First-principles data

[r²SCAN+U] MnVO(PO₄) [P-1, No. 2], at 600 kelvin: a-axis phonon thermal conductivity κph = 4.1 W/mK, κ_lat (b axis) = 3.4 W/mK, LTC along the c-axis = 3.0 W/mK
[r²SCAN + spin-orbit coupling] TeO₂ [Fdd2, No. 43], holes in the valence band: Seebeck coefficient S at T = 600 K and doping concentration 1e+18 cm⁻³ = 796 uV/K, Seebeck coefficient S at T = 600 K and doping concentration 1e+19 cm⁻³ = 598 uV/K, Seebeck coefficient S at T = 600 K and doping concentration 1e+20 cm⁻³ = 400 uV/K, Seebeck coefficient S at T = 600 K and doping concentration 1e+21 cm⁻³ = 205 uV/K
[r²SCAN + spin-orbit coupling] Ag₂ZnSnTe₂S₂ [Fmm2, No. 42] (remark: The undoped crystal's own electrons and holes change the coefficient by 10 μV/K or more up to 10²⁰ per cm³ at 300 K, up to 10²⁰ at 600 K and up to 10²⁰ at 900 K, and the second set's often at heavier doping and lower temperature too. Those values hang on the overlap, and on giving electrons and holes the same relaxation time. r2SCAN can close a real gap. HSE06 gives these bands a gap of 0.24 eV): σcc/τ at zero doping and T = 300 K = 1.3 ×10¹⁸ per Ω m s, σcc/τ at zero doping and T = 600 K = 2.9 ×10¹⁸ per Ω m s, σcc/τ at zero doping and T = 900 K = 4.7 ×10¹⁸ per Ω m s
[r2SCAN meta-GGA] ordered W₀.₇₅Mo₀.₂₅ [I4/mmm, No. 139]: unscreened plasma frequency = 7.5 eV, Fermi velocity vF (rms) = 0.90 ×10⁶ m/s, Allen–Dynes logarithmically averaged phonon energy = 20 meV, coupling-weighted RMS phonon energy = 22 meV, Eliashberg function moment 2∫ω α²F(ω) dω = 140 meV², phonon energy at 50% of the integrated e-ph coupling strength λ = 20 meV
[HSE06 + spin-orbit coupling] Bi₂O₂Se [I4/mmm, No. 139], conduction-band electrons: (S²σ/τ)_max at room temperature = 4.6 ×10¹⁰ W/(m K² s), (S²σ/τ)_max at T = 600 K = 15 ×10¹⁰ W/(m K² s), (S²σ/τ)_max at T = 900 K = 30 ×10¹⁰ W/(m K² s)
[r²SCAN+U] Ca₂SnVO₆ [P2₁/c, No. 14], at 300 kelvin: median heat-carrier MFP = 31 nm, median heat-carrier speed = 3.8 km/s, median relaxation time of heat-carrying phonons = 7.8 ps
[r²SCAN+rVV10] ordered Ga₀.₅Al₀.₅Sb [P-4m2, No. 115]: direction-averaged coefficient of linear thermal expansion (CLTE) at room temperature = 5.4 ppm/K, mean coefficient of linear thermal expansion from 300 to 1000 K = 5.9 ppm/K, mean linear CTE at room temperature (full QHA) = 5.5 ppm/K, average Gruneisen parameter at room temperature = 0.68, thermal pressure slope αV·KT at room temperature = 0.90 MPa/K, relative volume increase due to zero-point motion = 0.35 % of volume
[PBEsol on HSE06 bands] chalcopyrite CuAlSe₂ [I-42d, No. 122], conduction-band electrons: a-axis drift mobility (300 K) = 1200 cm2/V·s, 300 K charge-carrier drift mobility parallel to the c-axis = 1200 cm2/V·s
[r²SCAN and r²SCAN+rVV10] AuGaSe₂ [P4₂/m, No. 84]: high-frequency relative permittivity = 5.54, ionic part of the relative permittivity = 1.30, refractive index (RI) = 2.35, optical birefringence = 0.177, below-gap reflectance = 0.163, electronic contribution to the polarizability = 16.4 Å³ per formula unit
[HSE06 + spin-orbit coupling] BaAs₂ [Pc, No. 7], holes in the valence band: Seebeck coefficient S at T = 900 K and doping concentration 1e+18 cm⁻³ = -33 uV/K, Seebeck coefficient S at T = 900 K and doping concentration 1e+19 cm⁻³ = 493 uV/K, Seebeck coefficient S at T = 900 K and doping concentration 1e+20 cm⁻³ = 364 uV/K, Seebeck coefficient S at T = 900 K and doping concentration 1e+21 cm⁻³ = 169 uV/K
[r²SCAN+U] HfTaMoO₆ [P-31c, No. 163]: u_rms,∥c(Hf, 298 K) = 0.082 Å, rms thermal displacement of Hf atoms normal to the c axis at 298 K = 0.057 Å, u_rms,∥c(Ta, 298 K) = 0.068 Å, rms thermal displacement of Ta atoms normal to the c axis at 298 K = 0.055 Å, u_rms,∥c(Mo, 298 K) = 0.054 Å, rms thermal displacement of Mo atoms normal to the c axis at 298 K = 0.054 Å
[r²SCAN + spin-orbit coupling] ordered Ga₀.₂₅Al₀.₇₅Sb [P-43m, No. 215], holes in the valence band (remark: The undoped crystal's own electrons and holes change the coefficient by 10 μV/K or more up to 10¹⁸ per cm³ at 900 K, and the second set's often at heavier doping and lower temperature too. Those values hang on the gap, and on giving electrons and holes the same relaxation time. r2SCAN usually makes a gap too narrow. HSE06 gives these bands a gap of 0.90 eV): Seebeck coefficient S at room temperature and doping concentration 1e+18 cm⁻³ = 423 uV/K, Seebeck coefficient S at room temperature and doping concentration 1e+19 cm⁻³ = 231 uV/K, Seebeck coefficient S at room temperature and doping concentration 1e+20 cm⁻³ = 84 uV/K, Seebeck coefficient S at room temperature and doping concentration 1e+21 cm⁻³ = 26 uV/K